DFT results

At the HSE06 on r2SCAN geometries level, an In atom (neighbours O at 2.08, 2.09, 2.10, 2.20 and 2.32 Å; nearest metal In at 3.10 Å; 2.28 Å from the defect) at an O vacancy (charge +1; the missing O was bonded to 1 In, 2 Ga and 1 Zn; nearest metals Ga at 1.8 Å, Zn at 2.1 Å, In at 2.3 Å, Ga at 2.3 Å and Ga at 3.4 Å) in non-crystalline InGaZnO₄ (remark: not checked against measurements; a learned potential made the glass; it may ionize in a larger cell; this method's Ga and In couplings were 30 to 70% too small in two measured radicals; the isotropic part lacks core polarization; this form is never the stable one in HSE06) shows an isotropic hyperfine parameter a for In-115 of 475 MHz, a principal value of A(¹¹⁵In) with the smallest magnitude of 459 MHz, a second-strongest principal hyperfine coupling to the indium-115 nucleus of 461 MHz and a ¹¹⁵In hyperfine interaction along the principal axis of strongest coupling of 505 MHz.